r2SCAN with HSE06 band edges gives a N-on-S substitution (N_S) in CuAu-ordered copper aluminum disulfide (remark: further charges may be stable) an emission width at 300 K (electron capture at charge 0) of 0.26 eV.
r2SCAN with HSE06 band edges gives Cr on Mg's site in Li4Ca2MgSi2N6 [C2/m] (remark: further charges may be stable) a transition level above valence band (+3/+2) of 0.53 eV, a transition level below conduction band (+3/+2) of 4.06 eV, a transition level above valence band (+2/+1) of 0.61 eV, a transition level below conduction band (+2/+1) of 3.98 eV, a transition level above valence band (+1/0) of 1.47 eV and a transition level below conduction band (+1/0) of 3.12 eV.
r2SCAN+rVV10 with HSE06 band edges gives an Al vacancy (V_Al) in tetragonal AlHg2CuSe4 [I-4, #82] (remark: further charges may be stable) a transition level above valence band (0/-1) of 0.15 eV, a transition level below conduction band (0/-1) of 0.72 eV, a transition level above valence band (-1/-3) of 0.57 eV and a transition level below conduction band (-1/-3) of 0.30 eV.
r2SCAN+rVV10 predicts that tetragonal Bi2Sr5O2(001) surface [P4/mmm, #123] (outermost layer a half-occupied layer of Bi, subsurface 2 Sr, from the bulk band edges) has an electron affinity of 4.45 eV.
DD-RSH-CAM gives an As vacancy (V_As) in CuAu-I Ga0.5Al0.5As (remark: further charges may be stable) a zero phonon line (hole capture at charge 0) of 1.19 eV, a relaxation energy (hole capture at charge 0) of 0.41 eV, a mean phonon energy (hole capture at charge 0) of 22 meV, a lower bound on the Huang Rhys factor (hole capture at charge 0) of 18.6, a classical barrier to nonradiative capture (hole capture at charge 0) of 0.37 eV and an emission peak if radiative (hole capture at charge 0) of 0.78 eV.
HSE predicts that a Na-on-Ca substitution (Na_Ca) in cubic calcium fluoride (remark: further charges may be stable) has a transition level above valence band (+2/+1) of 0.15 eV, a transition level below conduction band (+2/+1) of 9.30 eV, a transition level above valence band (+1/0) of 0.26 eV, a transition level below conduction band (+1/0) of 9.19 eV, a transition level above valence band (0/-1) of 1.22 eV and a transition level below conduction band (0/-1) of 8.23 eV.
r2SCAN+rVV10 gives EuOBr [P4/nmm] an exfoliation energy of 19.4 meV/Å², an exfoliation energy of 49 meV/atom, a layer work function of 7.03 eV and a layer net moment of 6 μB per formula unit.
r²SCAN predicts that the (10-11) surface of PdPt3Cu2 [P-3m1] (ending in half a plane of Pt over PdCu2) has an outer atoms move out from slab middle (Pt) of -0.23 Å.
r2SCAN with HSE06 band edges gives S on Zn's site in Zn4SeS3 [P-43m] a transition level above valence band (+2/+1) of 0.12 eV, a transition level below conduction band (+2/+1) of 2.91 eV, a transition level above valence band (+1/0) of 0.70 eV, a transition level below conduction band (+1/0) of 2.33 eV, a transition level above valence band (0/-1) of 1.78 eV and a transition level below conduction band (0/-1) of 1.25 eV.
r²SCAN gives monoclinic AuNd2P2O(40-3) surface [C2/m, #12] (outermost layer P, subsurface O) a tensile surface stress averaged over directions of 1.1 N/m.
r²SCAN gives a neutral Ta vacancy (V_Ta) in cubic Zn3Ta3N [Fd-3m, #227] (Ta-rich regime) a formation energy of 2.39 eV.
HSE predicts that pyrochlore Sc2Mn2O7(110) surface (outermost layer a half-occupied layer of O, subsurface a half-occupied layer of MnSc, a half-occupied layer of O and MnScO3, from the bulk band edges) has an ionization energy of 7.50 eV.
r²SCAN gives monoclinic ordered W0.25Mo0.75(001) surface [C2/m, #12] (outermost layer Mo, subsurface Mo, Mo, W, Mo, W, Mo, Mo, Mo, Mo and W) a work function of 4.24 eV.
HSE gives a (10-11) slab of trigonal strontium zinc niobate (Sr3ZnNb2O9) [P-3m1, #164] (outermost layer a half-occupied layer of ZnO2, subsurface SrO, from the bulk band edges) an electron affinity of 2.34 eV.
r²SCAN gives the (100) surface of YBiF6 [Fm-3m] (ending in F over YBiF4) a surface energy of 0.37 J/m².
r2SCAN+rVV10 with HSE06 band edges predicts that an As-on-S substitution (As_S) in monoclinic Zn4P6S18 [C2/m, #12] (4i site, fractional coordinates 0.4, 0, 0.12, growth regime where this defect forms most readily) has a formation energy with Fermi level in mid gap of 1.15 eV.
DD-RSH-CAM gives a N-on-O substitution (N_O) in hexagonal SnBaSi3O9 [P-6c2, #188] (6k position, fractional coordinates 0.42, 0.28, 0.25) a transition level above valence band (0/-1) of 4.58 eV and a transition level below conduction band (0/-1) of 3.74 eV.
r²SCAN gives a random solid solution of Cu3AsSSe3 [I-42m, #121] a volume of 20.6 Å³ per atom.
HSE gives C on N's site in K-phase YSiO2N [C2/c] (site 8f at 0.04 0.05 0.87) (remark: By its imaginary polar vibration the perfect crystal would distort at 0 K, and these numbers are for the undistorted form) a transition level above valence band (+3/+2) of 1.31 eV, a transition level below conduction band (+3/+2) of 4.46 eV, a transition level above valence band (0/-1) of 2.32 eV and a transition level below conduction band (0/-1) of 3.45 eV.
r2SCAN+rVV10 with HSE06 band edges gives a Eu-on-Pt substitution (Eu_Pt) in 1T-platinum disulfide [P-3m1, #164] (growth conditions giving the lowest defect formation energy) (remark: further charges may be stable) a formation energy with Fermi level at valence band top (charge -2) of 3.89 eV.
r²SCAN predicts that a (110) slab of orthorhombic barium zinc fluoride (BaZnF4) [Cmc21, #36] (outermost layer F, subsurface Zn) has a tensile surface stress averaged over directions of 0.9 N/m.
r²SCAN gives the (11-20) surface of Fe5Co [P-3m1] (ending in Fe5Co over Fe5Co) a tensile surface stress averaged over directions of 2.0 N/m.
r²SCAN predicts that monoclinic Sc6Se5S(10-1) surface [C2/m, #12] (outermost layer Sc, subsurface Sc4Se5S) has a work function of 2.94 eV.
r2SCAN+rVV10 predicts that orthorhombic DyCs2Cl5(100) surface [Pnma, #62] (outermost layer 2 Cl, subsurface Cs, Cl, Dy and Cs) has an outer atoms move out from slab middle (Cl) of -0.10 Å.